crystal; space group; system; method; result
Ca2Ir2GaSn3; Cm; -; DFT (r2SCAN); bulk modulus B 81 GPa
VNiPd4; C2/m; -; DFT (r2SCAN); "vanadium site moment 1.74 μ_B; nickel site moment -0.71 μ_B"
AgCuOTe; P4/nmm; -; DFT (r2SCAN); "main component Vzz of the EFG tensor at Ag -2.90 ×10²¹ V/m²; asymmetry parameter of the electric field gradient at Ag 0.11; main component Vzz of the EFG tensor at Cu -7.78 ×10²¹ V/m²; asymmetry parameter of the electric field gradient at Cu 0.07; Cu quadrupolar coupling magnitude 41.4 MHz; highest NQR transition frequency for Cu 20.7 MHz"
ZnPtIrO6; P-31c; 193Ir Mössbauer spectroscopy; DFT (r2SCAN); Ir isomer shift relative to Ir metal 0.57 mm/s
Y7Ir2S2; Imm2; -; DFT (r2SCAN); E_f -1.20 eV atom⁻¹
ordered Ba0.5Sr0.5Ga; P4/mmm; -; DFT (r2SCAN); "imaginary part of the interband dielectric function at 0.5 eV 29; imaginary part of the interband dielectric function at 0.75 eV 25; imaginary part of the interband dielectric function at 1 eV 24; imaginary part of the interband dielectric function at 1.25 eV 20; imaginary part of the interband dielectric function at 1.5 eV 19; imaginary part of the interband dielectric function at 2 eV 14"
LaRhGa2Al4; P4/mmm; -; DFT (r2SCAN); "La 5d partial density of states at the Fermi level per eV per La atom 0.35; La 4f partial density of states at the Fermi level per eV per La atom 0.10; Rh 4d partial density of states at the Fermi level per eV per Rh atom 0.21; Ga 4s partial density of states at the Fermi level per eV per Ga atom 0.019; Ga 4p partial density of states at the Fermi level per eV per Ga atom 0.20; Al 3p partial density of states at the Fermi level per eV per Al atom 0.22"
Zr4RuRh3; P4/mmm; -; DFT (r2SCAN); cell volume per atom 17.6 A^3/atom